Calculations on the reaction Zn(C2H5)2(g) → ZnC2H5* + C2H5* (dissociative adsorption) at two atoms of one trimer (bare As and bare As) on GaAs (111)B (clean, 2x2 reconstruction) (in-plane supercell area 1.66 nm²) with r2SCAN+rVV10 yield a transition-state interatomic distance of the Zn–As bond made in the reaction of 3.15 Å, a transition-state interatomic distance of the C–As bond made in the reaction of 2.35 Å, a transition-state interatomic distance of the Zn–C bond broken in the reaction of 2.25 Å and a lower bound on the imaginary frequency of the transition state of 146 cm^-1.